Simulation summary

compound, space group, functional, remark, top optical phonon [cm⁻¹]
GeNiZr, P63mc, PET-OMat-S (machine-learned potential), without LO-TO splitting, 251